Calculated properties

Crystal; Symmetry; Case; Functional; Result
Cd1 S2 Te1 Zn2; P3m1; -; PBEsol; ΔHf -0.55 eV/atom
Nb1 O4 Ta1; P2_1/c; -3% strain applied along the [100] axis; PBEsol; calculated Eg 0.00 eV